formula; symmetry; case; method; vanadium Bader net charge at a total defect charge of +2 [e]; vanadium Bader net charge at a total defect charge of +1 [e]; vanadium Bader net charge at a total defect charge of 0 [e]
ordered Mg0.5Zn0.5Se; P-4m2, No. 115; vanadium incorporated on the magnesium sublattice, ordered phase of the alloy; r2SCAN+rVV10; 1.49; 1.43; 1.24